Simulation summary

According to B2GP-PLYP-D3(BJ)//ωB97X-D3(BJ), the gas-phase dissociative ionization e⁻ + AgCl(PH3) → Ag(PH3) + Cl⁺ + 2 e⁻ (remark: not checked against measurements) has a 0 K thermochemical threshold energy of 17.18 eV.
According to ωB97M-V//ωB97X-D3(BJ), the gas-phase dissociative ionization e⁻ + ZnCl2(SMe2) → ZnCl2 + Me2S⁺ + 2 e⁻ (remark: not checked against measurements) has a 0 K thermochemical threshold energy of 9.32 eV.
At the r²SCAN-D4//ωB97X-D3(BJ) level, the gas-phase dissociative electron attachment e⁻ + Ir(Me-amd)2 → Ir(Me-amd) + Me-amd⁻ (Me-amd: N,N'-dimethylacetamidinato) (remark: not checked against measurements) shows a 0 K thermochemical threshold energy of 3.46 eV.
At the PBE0-D3(BJ)//ωB97X-D3(BJ) level, the gas-phase EI fragmentation pathway VOCl3 + e⁻ → VOCl2 + Cl⁺ + 2e⁻ (remark: not checked against measurements) shows a 0 K thermochemical threshold energy of 16.19 eV.